Calculated properties

tetragonal ordered Zr₀.₅Hf₀.₅O₂ [P4/mmm] was studied in PBE, where its mh* (harmonic average over directions) equals 0.715 m_0.

SrCdF4 [R-3m] (at 12 GPa) was studied in PBE0@PBE, where its calculated min. direct gap equals 7.879 eV.

Within PET-OMat-S (machine-learned potential), orthorhombic ordered VSi₀.₅Ge₁.₅ [Amm2] is found to have a lowest optical phonon frequency at Γ (imaginary shown as negative) of 134.0 cm-1.

A free-standing 2D crystal of Sb₂Se₂Te was studied in HSE06 (remark: doubtful), where its electron affinity equals 4.0 eV.